Simulation summary

Calculations on Co₄ZnSi₃ (R3) (-1.6% biaxial strain in the (0001) plane) with DFT (r2SCAN) yield a volume of 10.8 Å³/atom. With MACE-MPA-0 (machine-learned potential), we obtain for Zn₇S₅SeTe (R3m) a volume of 18.0 Å³/atom.